First-principles data

At the LDA level, the (100) surface of Ge3Si (P21/m) (13.7 Å film, hydrogen-capped) shows a VBM depth below vacuum of 4.4 eV. At the HSEsol level, a 2D sheet of BiSbSe₃ (Pmn2₁, no. 31) (number of layers: 1) (remark: doubtful) shows a VBM depth below vacuum of 5.7 eV. According to r2SCAN, the Na₂CuF₄ (010) surface (P2₁/c, no. 14) (slab thickness = 4.6 Å) has a VBM depth below vacuum of 6.2 eV. According to AM05, the rutile MgF₂ (110) surface (P4₂/mnm, no. 136) (slab thickness = 16.4 Å) has a VBM depth below vacuum of 8.5 eV. According to PBEsol, the (010) surface of BaSrMgAs2 (Cmc21) (17.3 Å film) has a VBM depth below vacuum of 2.8 eV. At the r2SCAN level, a (101) film of CaCl2 (about 14 Å thick, with I for the outermost Cl) shows a VBM depth below vacuum of 6.7 eV. At the HISS level, the Cs₃F₂Cl (101̄0) surface (P3̄m1, no. 164) (slab thickness = 3.8 Å) shows a VBM depth below vacuum of 6.8 eV. According to PBEsol, the InGa₃P₂As₂ (010) surface (Cm, no. 8) (slab thickness = 10.0 Å) has a VBM depth below vacuum of 5.1 eV. According to PBEsol, the Rb₂PoCl₆ (101) surface (I4/m, no. 87) (slab thickness = 17.9 Å) has a VBM depth below vacuum of 6.7 eV. At the HSE12s level, the MgCd₂S₃ (010) surface (Cmc2₁, no. 36) (slab thickness = 10.6 Å) shows a VBM depth below vacuum of 6.8 eV. At the r²SCAN+D3(BJ) level, a 2D sheet of PtSSe (Pm, no. 6) (number of layers: 1) shows a VBM depth below vacuum of 6.1 eV. According to revTPSS, a 2D sheet of Ga₆Te₂Se₃S (Cm, no. 8) (number of layers: 1) (remark: doubtful) has a VBM depth below vacuum of 5.6 eV. According to r²SCAN+rVV10, W_Te[0] in a sheet of WSTe (48-atom host supercell) (remark: doubtful) has a VBM depth below vacuum of 5.2 eV. At the GAM level, the ScNbO₄ (010) surface (C2/c, no. 15) (slab thickness = 10.5 Å) (remark: doubtful: the cells may differ in a second way, such as a distortion that only some of them made, so their differences needn't come from the stated change) shows a VBM depth below vacuum of 6.5 eV. According to MS2, the Ca₂Ta₂O₇ (110) surface (C2/m, no. 12) (slab thickness = 16.3 Å) has a VBM depth below vacuum of 6.6 eV. According to HSE06, the (110) surface of CaIrO3 (Cmcm) (6.0 Å film) (remark: doubtful) has a VBM depth below vacuum of 5.6 eV. According to r2SCAN, the Na₂HgF₄ (010) surface (C2/m, no. 12) (slab thickness = 6.8 Å) has a VBM depth below vacuum of 6.9 eV. According to HSE06, a (010) film of MgHgS2 (about 9 Å thick (on the ordered crystal's own axes)) has a VBM depth below vacuum of 6.3 eV. At the HSE06 level, the Ba₃Sc₂Bi₄ (010) surface (C2/m, no. 12) (slab thickness = 9.9 Å) shows a VBM depth below vacuum of 3.7 eV. According to rMS-RPBEl, a 2D sheet of RuSe₂ (C2/m, no. 12) (2L) has a VBM depth below vacuum of 4.9 eV. According to mBEEF, the Ga₂Al₂NP₃ (112̄0) surface (R3m, no. 160) (slab thickness = 7.3 Å) has a VBM depth below vacuum of 6.0 eV. At the rev-vdW-DF2 level, the Cd₄HgTe₅ (100) surface (I4̄m2, no. 119) (slab thickness = 6.9 Å) shows a VBM depth below vacuum of 5.2 eV. At the PBEsol level, the (100) surface of MgHg2Zn2Se5 (I-4m2) (8.3 Å film) shows a VBM depth below vacuum of 5.5 eV. According to TASK, the (001) surface of LaSeO3F (P21/m) (13.4 Å film) has a VBM depth below vacuum of 5.4 eV. At the r2SCAN level, As substituting for S (site 2 of 2) in a sheet of Mo2S2SeTe (12.5% As) (remark: doubtful) shows a VBM depth below vacuum of 5.2 eV. According to r²SCAN+rVV10, a 2D sheet of InGaSe₃ (Cmc2₁, no. 36) (number of layers: 1) has a VBM depth below vacuum of 6.4 eV. At the LDA+U level, the (11-20) surface of BaMnWO6 (P312) (10.2 Å film) shows a VBM depth below vacuum of 6.0 eV. At the BEEF-vdW level, a sheet of InSbTe3 (Pnma) (4 layers) shows a VBM depth below vacuum of 5.1 eV. At the GAM level, the BaTa₂O₆ (101̄1) surface (P3̄1m, no. 162) (slab thickness = 10.7 Å) shows a VBM depth below vacuum of 6.9 eV. At the PBEsol level, a sheet of Ca2MnI6 shows a VBM depth below vacuum of 5.9 eV. At the HISS level, the CdAs₂ (001) surface (P4₁2₁2, no. 92) (slab thickness = 20.6 Å) shows a VBM depth below vacuum of 5.1 eV. According to PBEsol, the CaCuAs (112̄0) surface (P6̄m2, no. 187) (slab thickness = 4.1 Å) has a VBM depth below vacuum of 3.4 eV.